| Formula | Symmetry | System | Theory | Remark | Magnetization M [μ_B/atom] |
|---|---|---|---|---|---|
| IrMn | P4/mmm | - | DFT (LDA) | doubtful | 0.35 |
| Cd<sub>2</sub>MnGeO<sub>5</sub> | P4/nmm | - | DFT (r2SCAN) | - | 0.00 |
| Cr<sub>3</sub>CoS<sub>4</sub>Br<sub>4</sub> | - | nanosheet | PBE+U | - | 0.92 |
| CsTiBr<sub>3</sub> | P6<sub>3</sub>/mmc | under uniaxial strain of +2% in the [1-100] direction | DFT-PBE | - | 0.30 |
| Cs<sub>2</sub>CuF<sub>6</sub> | Fm-3m | - | rSCAN | - | 0.11 |
| VFeC | P3m1 | under uniaxial strain of +1.6% in the [0001] direction | PW91 | - | 0.42 |
| W<sub>5</sub>Co | Cmmm | 2.5 GPa | WC | - | 0.27 |
| colquiriite-type LiCaFeF<sub>6</sub> | - | - | PBE+U | - | 0.56 |
| AgEuHfWO<sub>6</sub> | F-43m | - | DFT-PBEsol | - | 0.68 |
| LaMnSbO | P4/nmm | - | DFT (r2SCAN) | not the ground state | 1.08 |
| WTiV<sub>2</sub>O<sub>8</sub> | Pm | shear strain of +5.4% between the [010] and [001] directions | DFT (r2SCAN) | - | 0.28 |
| ReTi2WS8 | P-6m2 | +0.8% biaxial strain in the (0001) plane | PBE+D3(BJ) | - | 0.04 |